## trigonal Ag7AuCu (No. 149)
DFT-r2SCAN results
E_form: 0.01 eV per atom

## tetragonal PbSnIn2Pt4Ba4Ge8 (No. 107)
DFT-r2SCAN results
remark: doubtful: the k-mesh, or the interpolation on it, may be too coarse
a: 6.664 angstrom
unit-cell parameter c: 21.36 angstrom